Simulation summary

Crystal	Symmetry	System	Theory	Remark	Result
trigonal CdHg2Se3	P3m1	-	HSE	doubtful: it includes the strain energy of another functional's geometry	formation energy per atom -0.45 eV/atom
CsCl-type PdAl	-	-	HSE	-	mean density of states in a window of roughly ±0.4 eV centred on E_F 0.252 states/eV per atom
hexagonal TiO	P-62m	+1.5% isotropic strain within the (0001) plane	GFN1-xTB (tight binding)	-	lowest zone-center optical phonon frequency (negative if imaginary) 149.0 cm⁻¹
orthorhombic ordered Ta2W0.5Mo0.5	Amm2	-	GGA-PBEsol	-	mean density of states in a window of roughly ±0.4 eV centred on E_F 0.879 states/eV per atom; G_VRH 75.27 GPa; isotropic Young's modulus in the Voigt–Reuss–Hill (VRH) scheme 204.0 GPa; ω_max(Γ) of the simulation cell 216.1 cm⁻¹; energy of mixing ΔE_mix (reference states: W5Mo and Ta5Mo, both in space group Cmmm) -61.92 meV atom⁻¹; ν (Hill average) 0.355
monoclinic Cd2HfO4	C2/m	-	HSE	-	lowest zone-center optical phonon frequency (negative if imaginary) 66.08 cm⁻¹
tetragonal Ti2VSi2	P4/mbm	-	HSE	-	mean atomic volume 14.2 Å3/atom
GaTaO4	F-43m	-	WC	-	effective mass of electrons 0.91 m_e
L12 NbRu3	-	+2% [001] uniaxial strain, lateral dimensions fixed	r²SCAN	-	⟨d_NN⟩ 2.738 Å; minimum distance from Ru to its nearest neighbors 2.738 Å; maximum first-shell bond length around ruthenium 2.765 Å